At the HSE06 on r2SCAN geometries level, an H atom (neighbours Zn at 1.72 Å (which has 3 O), In at 2.02 Å (5 O); nearest O at 2.49 and 2.64 Å) at an O vacancy with one H 4.3 Å away (charge -1; as H on metal; the missing O was bonded to 2 In and 2 Zn; the metals nearest to the vacant site are In at 1.7 Å, Zn at 1.9 Å, Zn at 2.0 Å, Zn at 2.6 Å and Zn at 3.3 Å) in non-crystalline In–Ga–Zn oxide with [In]:[Ga]:[Zn] = 1:1:2 (remark: such values missed their lab check, which had only other elements; a learned potential made the glass; it may ionize in a larger cell; metals trap two of the electrons, and in HSE06 such forms are almost never as stable as charge +1; includes a lasting rearrangement of the glass) shows a ²H quadrupole coupling constant C_Q of 0.059 MHz and a quadrupole asymmetry parameter η of 0.14.
At the LAK on r2SCAN geometries level, an H atom (neighbours In at 1.80 Å (which has 4 O), Ga at 1.92 Å (4 O); nearest O at 2.51 and 2.69 Å; H at 2.05 Å) at an O vacancy holding two H (charge 0; as two H on metals; the missing O was bonded to 2 In and 2 Ga; nearest metals Ga at 2.2 Å, Ga at 2.2 Å, In at 2.3 Å, In at 2.8 Å and In at 3.4 Å) in amorphous In-Ga oxide (In:Ga = 1:1) (remark: such values missed their lab check, which had only other elements; a learned potential made the glass) shows a ²H quadrupole coupling constant C_Q of 0.063 MHz and a quadrupole asymmetry parameter η of 0.15.